Compound	Symmetry	System	Theory	Remark	Result
beta-Y2Si2O7	C2/m, no. 12	-	TPSS	-	calculated smallest direct gap 5.125 eV
tetragonal Sr2ScAsO6	P4/mmm, no. 123	-	WC	doubtful: it includes the strain energy of another functional's geometry	formation energy -2.72 eV per atom
tetragonal Sr3Ru2O7	-	-	rev-vdW-DF2	doubtful: it includes the strain energy of another functional's geometry	formation energy -2.20 eV per atom
tetragonal PbCdO2 (lead cadmium oxide)	P4/nmm, no. 129	constrained to the PbGeO2 lattice	LAK	-	calculated smallest direct gap 1.661 eV
trigonal ZrSi3C4	P3m1, no. 156	-	GFN1-xTB (tight binding)	doubtful	mean electron effective mass 2.29 electron masses
Cd5ZnP2BiAs	Amm2	+1.5% biaxial strain in the (001) plane	PBEsol	-	longest distance from Cd to its first shell of neighbours 2.812 Å; strain normal to the (001) plane -0.666 %
rhombohedral Al2AsSb	R3m, no. 160	-1% strain applied along the [11-20] axis	PET-MAD-S 1.6 (machine-learned potential)	-	lowest optical phonon at the zone centre (negative if imaginary) 61.93 cm⁻¹
NaPb3	P4/mmm	-2.25% biaxial strain in the (110) plane, other dimensions held	r2SCAN	-	mean distance to the nearest neighbour 3.340 Å; shortest distance from Na to its first shell of neighbours 3.340 Å; longest distance from Na to its first shell of neighbours 3.420 Å
trigonal Pb3GeSn2	P3m1, no. 156	-	PET-OMat-S (machine-learned potential)	-	volume 37.8 Å³ per atom
orthorhombic WMoO6 (tungsten molybdenum oxide)	Cmm2, no. 35	under an applied pressure of 6 GPa	PBE	-	lattice constant a 10.68 Å; lattice constant b 10.71 Å; lattice constant c 3.872 Å; density 5.637 g/cm³; mean distance to the nearest neighbour 1.782 Å; shortest distance from Mo to its first shell of neighbours 1.735 Å
rhombohedral ZrNiSi4 (zirconium nickel silicide)	R-3m, no. 166	-	r2SCAN	-	calculated band gap 0.00 eV
GdPtHgAg	F-43m	-	PBE	-	net magnetic moment 1.78 μB per atom